At the DFT (PBEsol) level, SnSSe (#8) shows a cell volume per atom of 24.8 Å3/atom.